According to HSE06, LiEuLuSe3 in C2/m has a computed band gap of 1.2 eV. According to r2SCAN, tetragonal MgPtTeO6 in P4_2nm has an electron effective mass m* of 0.59 m₀.